Calculated properties

| crystal | case | functional | remark | partial atomic charge (Hirshfeld) of the reacting Si in the transition structure [e] | partial atomic charge (Hirshfeld) of the reacting F in the transition structure [e] | partial atomic charge (Hirshfeld) of the reacting O in the transition structure [e] |
|---|---|---|---|---|---|---|
| Si3N4 (amorphous, surface F: 4.3 nm⁻², surface NH: 4.3 nm⁻²) | etch step (*N)2(*NH)SiF + HF(g) + H2O(g) → (*N)(*NH)SiF2 + *NH + H2O(g) (HF breaking the Si-N back bond (to *N), with H2O as the proton's relay), cleavage of the 1.80 Å bond of the Si initially coordinated by F at 1.59 Å and N at 1.69, 1.80 and 1.84 Å, cell area 1.16 nm² | r2SCAN+rVV10 | one patch of a glass that a learned potential made; one site of one small amorphous model; the surface is metastable, as it has a lower form | 0.54 | -0.20 | -0.10 |